First-principles data

With LDA, we obtain for Ag4CaP2 in R-3m a density of states within about 0.2 eV of the Fermi energy of 0.114 states/eV per atom.